Calculated properties

formula & symmetry & case & theory & result \\
\hline
rhombohedral CoScCa$_{3}$O$_{6}$ & R-3c & - & DFT-r2SCAN & length of lattice vector a 9.143 angstrom; lattice parameter c 10.49 angstrom \\
orthorhombic AlGa$_{2}$PAs$_{2}$ & Imm2 & - & WC+SOC & effective mass of electrons 0.09 m₀ \\
(100)-oriented orthorhombic HgBeS$_{2}$ surface & Pna2$_{1}$ & thickness t = 16.0 Å & HSE12s & theoretical direct gap E$_{g}$,dir 2.763 eV \\
zinc blende ZnSe & - & P replacing Zn, site fraction 1/16 & DFT-PBEsol & net magnetic moment of the simulation cell (spin only) 0.926 μ_B; largest single-site spin moment (m$_{max}$) 0.329 μ_B \\
Rb2As3 & Fmmm & neutral As interstitial, 30-atom cell & DFT (LDA) & theoretical maximum bandgap in the neighbourhood of the Fermi energy 0.461 eV; theoretical HOMO-LUMO gap 0.000 eV \\
Sr3As2 & C2/m & Sn substituting for As, 1 in 14 & TASK & theoretical maximum bandgap in the neighbourhood of the Fermi energy 0.942 eV; theoretical HOMO-LUMO gap 0.942 eV \\
(11-20)-oriented hexagonal ditantalum nitride surface & P-31m & thickness t = 7.9 Å & DFT-r2SCAN & specific surface energy 3.4 J m-2 \\
Ta4Cr & - & (100) film, about 7 Å thick ({210} on the underlying cubic axes), with Hf for the outermost Ta & SCAN+rVV10 & work function Φ 3.7 eV \\